Calculated properties

Calculations on a Bi_Sr center in cubic strontium titanium oxide with DD-RSH-CAM yield a distance from the Bi atom to its nearest neighbour, O (charge +1) of 2.18 Å and a displacement of the Bi atom from the lattice site (charge +1) of 0.50 Å.